Computed values

formula; symmetry; case; method; result
(100)-oriented AlB5N6 surface; C2; 4.0 Å thin film; HSE06; theoretical smallest valence-to-conduction band gap at the same k-point 1.721 eV
(10-10)-oriented RhZn2Al6 surface; P-62m; 18.4 Å thin film; LDA; WF 4.33 eV
Heusler FeCo2Ga; -; beryllium dopant on an iron site (Be_Fe), sublattice concentration 1/8; MACE-MPA-0 (machine-learned potential); substitutional energy 0.06 eV
Lu3ScIn2F14; Imm2; -; r²SCAN; "theoretical density 5.563 g cm⁻³; average distance from each atom to its closest neighbor 2.202 Å; cell length a 6.817 Å; b lattice parameter 8.457 Å; c 11.03 Å; mean bond length at the Sc site for 7-fold coordination 2.099 Å"
In2Ga4AlSb7; Imm2; tellurium dopant on an antimony site (Te_Sb) (next to 1 Ga and 3 In), sublattice concentration 1/14; r²SCAN; "cell length a 4.437 Å; b lattice parameter 31.27 Å; c 6.275 Å; average distance from the dopant site to its 4 nearest neighbors 2.881 Å; relative change in volume per atom 1.450 %"
PtV2Te6; C2/m; -; r2SCAN+D3(BJ); average layer-to-layer distance 6.058 Å
Mg8Rh2Au; C2/m; -; PBEsol; volume 17.9 Å³ per atom
Ta2PtGe2; C2/m; -; PBEsol; volume 16.3 Å³ per atom